DFT results

Be2Zn7As6 (P-1)
functional: r²SCAN
crystallographic density Dx: 5.40 g/cm^3
decomposition energy ΔEd (compound minus competing phases): 42 meV atom⁻¹
cohesive energy per atom: 2.51 eV per atom

Na2CuTiO4 (C2/m)
functional: r2SCAN+U
crystallographic density Dx: 4.32 g/cm^3
decomposition energy ΔEd (compound minus competing phases): 29 meV atom⁻¹

ZnIn3As3Te (Cm)
functional: r2SCAN+rVV10
crystallographic density Dx: 5.63 g/cm^3
cohesive energy per atom: 3.04 eV per atom

Cs2CdTiO4 (Pca21)
functional: r2SCAN+U
crystallographic density Dx: 5.00 g/cm^3
decomposition energy ΔEd (compound minus competing phases): 22 meV atom⁻¹

PaNTe (P4/nmm)
functional: r2SCAN+D4
crystallographic density Dx: 9.39 g/cm^3
decomposition energy ΔEd (compound minus competing phases): -178 meV atom⁻¹

ThAsTe2 (Cmcm)
functional: r2SCAN+rVV10
crystallographic density Dx: 8.13 g/cm^3
decomposition energy ΔEd (compound minus competing phases): 116 meV atom⁻¹
cohesive energy per atom: 4.58 eV per atom
Fermi-level density of states: 0.29 per eV per atom

SrPo4Te3 (Pm-3m)
functional: PBEsol
crystallographic density Dx: 7.76 g/cm^3
decomposition energy ΔEd (compound minus competing phases): 35 meV atom⁻¹
Fermi-level density of states: 0.44 per eV per atom

ReCoB (Pnma)
functional: r²SCAN
crystallographic density Dx: 14.48 g/cm^3
cohesive energy per atom: 6.37 eV per atom
Fermi-level density of states: 0.62 per eV per atom

Ba3SnTe4Br2 (Cmc2_1)
functional: r²SCAN
crystallographic density Dx: 4.68 g/cm^3
decomposition energy ΔEd (compound minus competing phases): 15 meV atom⁻¹
cohesive energy per atom: 3.78 eV per atom

Pa2PbC (R-3m)
functional: r²SCAN
crystallographic density Dx: 13.12 g/cm^3
decomposition energy ΔEd (compound minus competing phases): -32 meV atom⁻¹
cohesive energy per atom: 6.18 eV per atom
Fermi-level density of states: 0.60 per eV per atom

CuGa3As2Se2 (P-4m2)
functional: r²SCAN
crystallographic density Dx: 5.40 g/cm^3
decomposition energy ΔEd (compound minus competing phases): 9 meV atom⁻¹
cohesive energy per atom: 3.41 eV per atom

Cs4Pb3Sn (P-43n)
functional: r²SCAN
crystallographic density Dx: 5.17 g/cm^3
decomposition energy ΔEd (compound minus competing phases): 2 meV atom⁻¹
cohesive energy per atom: 2.21 eV per atom

Tl3AlF6 (thallium hexafluoroaluminate) (R-3)
functional: r²SCAN
crystallographic density Dx: 7.28 g/cm^3
cohesive energy per atom: 4.23 eV per atom

HfSiTe (hafnium silicon telluride) (P4/nmm)
functional: r2SCAN+rVV10
crystallographic density Dx: 8.35 g/cm^3
decomposition energy ΔEd (compound minus competing phases): -23 meV atom⁻¹
cohesive energy per atom: 5.48 eV per atom
Fermi-level density of states: 0.21 per eV per atom
experiment: density = 8.47 g/cm³ (calculated from lattice parameters)

ordered Ga2SiAsTe0.5Se1.5 (P3m1)
functional: vdW-DF3-opt2
crystallographic density Dx: 4.71 g/cm^3
decomposition energy ΔEd (compound minus competing phases): 33 meV atom⁻¹

RhSbSe (Pbca)
functional: r²SCAN
crystallographic density Dx: 8.23 g/cm^3
decomposition energy ΔEd (compound minus competing phases): -121 meV atom⁻¹
cohesive energy per atom: 4.14 eV per atom
experiment: RhSbSe (pyrite type, P213): density = 8.56 g/cm³ (298 K, ordered, X-ray density)

Al4(P2S6)3 (C2)
functional: HSE06+D3
crystallographic density Dx: 2.65 g/cm^3
decomposition energy ΔEd (compound minus competing phases): -34 meV atom⁻¹

CaSiAs2 (I-42d)
functional: r²SCAN
crystallographic density Dx: 3.75 g/cm^3
cohesive energy per atom: 3.82 eV per atom

beta-trisilicon tetranitride (P6_3/m)
functional: r²SCAN
crystallographic density Dx: 3.20 g/cm^3
decomposition energy ΔEd (compound minus competing phases): -500 meV atom⁻¹
cohesive energy per atom: 6.02 eV per atom
experiment: density = 3.2 g/cm³ (β, whisker); Si3N4 (α, P31c): cohesive energy = 3993.2 kJ/mol

Cs2Bi2V2WO12 (C2/c)
functional: r²SCAN
crystallographic density Dx: 5.57 g/cm^3
cohesive energy per atom: 5.21 eV per atom

Ba5Pd4Cu4 (R-3m)
functional: r2SCAN+rVV10
crystallographic density Dx: 6.24 g/cm^3
decomposition energy ΔEd (compound minus competing phases): 51 meV atom⁻¹
cohesive energy per atom: 3.80 eV per atom
Fermi-level density of states: 0.45 per eV per atom

Cs3CuO3 (P-1)
functional: r²SCAN
crystallographic density Dx: 5.31 g/cm^3
decomposition energy ΔEd (compound minus competing phases): 10 meV atom⁻¹
cohesive energy per atom: 3.22 eV per atom

BeB2S4 (I-4)
functional: PBEsol
crystallographic density Dx: 2.74 g/cm^3
decomposition energy ΔEd (compound minus competing phases): -26 meV atom⁻¹

Li2DyRhPt2 (P-3m1)
functional: PBEsol
crystallographic density Dx: 12.26 g/cm^3
Fermi-level density of states: 0.19 per eV per atom

Ca2Al3Si5 (Pm)
functional: r²SCAN
crystallographic density Dx: 2.42 g/cm^3
decomposition energy ΔEd (compound minus competing phases): 68 meV atom⁻¹
cohesive energy per atom: 4.09 eV per atom
Fermi-level density of states: 0.18 per eV per atom

CdZn3Ni4Pd2Pt2O16 (Pmm2)
functional: r2SCAN+U
crystallographic density Dx: 7.45 g/cm^3
decomposition energy ΔEd (compound minus competing phases): 16 meV atom⁻¹

Hf3NbNi2 (Fd-3m)
functional: r²SCAN
crystallographic density Dx: 11.92 g/cm^3
cohesive energy per atom: 6.03 eV per atom
Fermi-level density of states: 0.895 per eV per atom

Mg4HfSn(CN2)2N4 (P2/m)
functional: PBEsol
crystallographic density Dx: 5.05 g/cm^3
decomposition energy ΔEd (compound minus competing phases): 42 meV atom⁻¹

Sc3IrO6 (R-3)
functional: r2SCAN+rVV10
crystallographic density Dx: 6.04 g/cm^3
decomposition energy ΔEd (compound minus competing phases): 79 meV atom⁻¹
cohesive energy per atom: 6.81 eV per atom

ordered CdIn1.5Al0.5GeP4 (P-4)
functional: HSE06
crystallographic density Dx: 4.39 g/cm^3

Li2La2Pr4Ga (I4/mmm)
functional: r²SCAN
crystallographic density Dx: 5.49 g/cm^3
decomposition energy ΔEd (compound minus competing phases): 75 meV atom⁻¹
Fermi-level density of states: 0.90 per eV per atom

Mn4B6O13 (I-43m)
functional: r2SCAN+U
crystallographic density Dx: 3.71 g/cm^3
decomposition energy ΔEd (compound minus competing phases): -2 meV atom⁻¹